DFT results

Task: estimate the r²SCAN+rVV10 result for orthorhombic MnNi₆BeTe (space group Amm2).
Answer: density 7.92 g/cm³, energy above competing phases 58 meV/atom, cohesive energy 4.55 eV/atom and states at Fermi level 0.68 per eV per atom

Task: estimate the r²SCAN+U result for cubic LiMnF₃ (space group Pm-3m).
Answer: largest atomic moment 4.63 μB, magnetisation 0.00 T and lead of parallel spins over the best other order -5 meV per magnetic atom

Q: What does r2SCAN give for tetragonal Li₃RuZn₂ (space group P4/mmm)?
A: The shear modulus is 19 GPa and the Young's modulus is 45 GPa.

Task: estimate the PBE result for tetragonal U₂NiSb₄ (space group P-4m2).
Answer: largest atomic moment 2.01 μB, magnetisation 0.00 T, size of the spin polarisation at Fermi level 0.0 % and lead of parallel spins over the best other order -27 meV per magnetic atom

Task: estimate the r2SCAN result for hexagonal RuBe₃ (space group P6₃/mmc).
Answer: bulk modulus 175 GPa

Q: What does r²SCAN+U give for monoclinic VWO₂Cl₄ (space group C2/c)?
A: The energy of formation is -1.6 eV/atom.

Task: estimate the r2SCAN result for B2 ScZn.
Answer: net moment 0.0 μB/atom

Q: What does r²SCAN+rVV10 give for KNdTe4 (space group P4/nbm)?
A: The energy given off on taking up O2 is 6.86 eV per molecule and the mass that the first step takes up as O2 is 1.4 %.